| Formula | Space group | Functional | Remark | E_mix (ref. SrSnF6 and SrGeF6, both P312) [meV per atom] |
|---|---|---|---|---|
| rhombohedral Sr3Sn2GeF18 | R32 | BLYP+D3(BJ) | doubtful: it includes the strain energy of another functional's geometry | 0.484 |